Compound	Symmetry	System	Functional	Remark	γ_surf [J m-2]
Eu₂IP(11-20) slab	R-3m, #166	t_film = 6.4 Å	SevenNet-l3i5 (machine-learned potential)	-	0.6
CuLa₈Sn₂(010) slab	P-1, #2	t_film = 12.9 Å	HSE06 hybrid DFT	doubtful: it includes the strain energy of another functional's geometry	0.9